Simulation summary

Calculations on As2La2Sr (P4/mbm) with r2SCAN+rVV10 yield a main component Vzz of the EFG tensor at Sr of 1.62 ×10²¹ V/m², an EFG asymmetry parameter η at the Sr site of 0.53, a Sr NQCC (absolute value) of 12.0 MHz, a maximum strontium nuclear quadrupole resonance (NQR) frequency of 1.94 MHz, a main component Vzz of the EFG tensor at La of -10.8 ×10²¹ V/m² and an EFG asymmetry parameter η at the La site of 0.43.

When BaCuSF (P4/nmm) is measured, the band gap is 3.2 eV (298 K, bulk sample, undoped). With G0W0 from r2SCAN, plus r2SCAN's shift by spin-orbit coupling, we obtain for barium copper sulfur fluoride (P4/nmm) (geometry: r2SCAN) a theoretical bandgap energy of 3.13 eV.

Calculations on glassy Bi0.22Ta0.17Te0.61Ox with r2SCAN meta-GGA (remark: a learned potential made the glass) yield an ε(0) of 26.432.

Calculations on FeNiP (I-4m2) with r2SCAN + spin-orbit coupling yield an iron orbital moment m_orb for S ∥ c of 0.033 Bohr magnetons and an orbital moment μL of Fe for spins parallel to the a axis of 0.040 Bohr magnetons.

With r2SCAN+rVV10 shifted to the HSE06 gap, we obtain for Au2Cl2Se (P-1) a real part of the complex refractive index at 589 nm of 2.73.

Calculations on a Mn_Th center in thorium nitride bromide (P4/nmm) (in the growth regime where the defect forms most readily) with r2SCAN+rVV10 with HSE06 band edges (remark: further charges may be stable) yield a midgap formation energy of 1.29 eV.

With r2SCAN+rVV10 shifted to the HSE06 gap, we obtain for Cl7Cu2Sn2 (C2/m) a theoretical onset energy in excess of the band gap Eg of 0.17 eV.

Calculations on the Mössbauer hyperfine parameters of 197Au in C12H20AuN3Se (P-1) with r2SCAN+rVV10 yield an Au quadrupole splitting of -7.41 mm/s, a main component Vzz of the EFG tensor at Au of -69.4 ×10²¹ V/m² and an EFG asymmetry parameter η at the Au site of 0.19.